Computed values

Formula	Case	Theory	Remark	Result
Ir(111)-supported Nb6 cluster	lowest heaped or upright form	r2SCAN+rVV10	the program warned about an electronic state	minimum Nb–Nb distance within the cluster 2.60 Å; nearest-neighbour distance to surface Ir 2.42 Å; net Bader charge of the cluster 3.82 e; Σm_Hirshfeld over the cluster atoms (spin only) 0.2 μB; adhesion energy relative to the free cluster frozen in its supported geometry (positive = bound) 22.98 eV
Cu(100)-supported Nb6 cluster	lowest heaped or upright form	r2SCAN+rVV10	-	minimum Nb–Nb distance within the cluster 2.27 Å; nearest-neighbour distance to surface Cu 2.49 Å; net Bader charge of the cluster 1.89 e; Σm_Hirshfeld over the cluster atoms (spin only) 0.1 μB; adhesion energy relative to the free cluster frozen in its supported geometry (positive = bound) 13.06 eV
2-atom Nb cluster on CH₃-terminated Si(111), with one CH₃ per top-layer Si atom	lowest heaped or upright form	r2SCAN+rVV10	-	minimum Nb–Nb distance within the cluster 2.00 Å; nearest-neighbour distance to surface H 2.28 Å; net Bader charge of the cluster 0.23 e; Σm_Hirshfeld over the cluster atoms (spin only) 2.0 μB; adhesion energy relative to the free cluster frozen in its supported geometry (positive = bound) 0.48 eV
Nb_4 on bare CoSi₂(111) terminated by a Si-Co-Si trilayer	lowest flat-lying form	r2SCAN+rVV10	the flat form isn't level	minimum Nb–Nb distance within the cluster 2.30 Å; nearest-neighbour distance to surface Si 2.41 Å; net Bader charge of the cluster 2.53 e; Σm_Hirshfeld over the cluster atoms (spin only) 0.0 μB; adhesion energy relative to the free cluster frozen in its supported geometry (positive = bound) 18.94 eV
Ag(111)-supported Nb2 cluster	lowest flat-lying form	r2SCAN+rVV10	-	minimum Nb–Nb distance within the cluster 2.08 Å; nearest-neighbour distance to surface Ag 2.76 Å; net Bader charge of the cluster 0.84 e; Σm_Hirshfeld over the cluster atoms (spin only) 0.4 μB; adhesion energy relative to the free cluster frozen in its supported geometry (positive = bound) 4.38 eV